Calculated properties

According to PBEsol, cubic RhZr3 in Pm-3n has a frequency of the lowest Γ-point optical mode (negative values denote imaginary frequencies) of 90.54 1/cm.